According to r2SCAN meta-GGA, Sc5Si2S3 (C2/m) (spin-orbit: if heavy) has a resistivity at 300 K of a square wire 8 nm wide in r2SCAN, with any correction for spin-orbit coupling of 37.9 μΩ cm.